First-principles data

formula  space group  observed  method  result
Ir3Ag  P4/mmm, #123  -  PBEsol  volume per atom 14.7 Å^3/atom
NaN3  R-3m  electronic permittivity 2.2, refractive index 1.52 (along c), size of the birefringence 0.36 (at 589 nm)  LDA  lowest zone-center optical phonon frequency (negative if imaginary) 130.9 cm⁻¹; average ε_∞ 2.439; orientationally averaged refractive index in the long-wavelength limit 1.562; Δn (n_e − n_o) 0.437